r2SCAN+U run on tetragonal Fr2WF6 [I4/mmm] finished: formation energy = -2.9 eV/atom
r2SCAN meta-GGA run on orthorhombic Tb2Tl [Pmmn] finished: formation energy = -0.4 eV/atom
r2SCAN+rVV10 run on Ho4RuBr5 [P42/nnm] finished: formation energy = -1.6 eV/atom
r2SCAN meta-GGA run on monoclinic SrCa3Ag [P21/m] finished: formation energy = -0.1 eV/atom
r2SCAN+U run on trigonal RbTlPuF6 [P-31c] finished: formation energy = -3.2 eV/atom
r2SCAN meta-GGA run on hexagonal Zr3IrCu2Al3 [P-62m] finished: formation energy = -0.7 eV/atom
r2SCAN+rVV10 run on triclinic C16H14O5 [P-1] finished: formation energy = -0.2 eV/atom
r2SCAN+U run on Tl2ZnPu3O12 [P-1] finished: formation energy = -2.0 eV/atom
r2SCAN+U run on orthorhombic Ba2LaCu2CoO7 [Pmmm] finished: formation energy = -2.1 eV/atom
r2SCAN meta-GGA run on monoclinic RbNiUS4 [P21/m] finished: formation energy = -1.2 eV/atom
r2SCAN meta-GGA run on Na4ZrMo4O16 [I41/a] finished: formation energy = -2.4 eV/atom
r2SCAN+U run on K3Na3NiF8 [R-3m] finished: formation energy = -2.8 eV/atom